First-principles data

When Ga incorporated on the Au sublattice (next to 9 Au and 3 Sn) in rhombohedral Au5Sn (R32) (1 in 20) is calculated with r²SCAN (remark: doubtful: the k-mesh, or the interpolation on it, may be too coarse), the lattice constant a is 5.177 Å and the lattice constant c is 14.26 Å.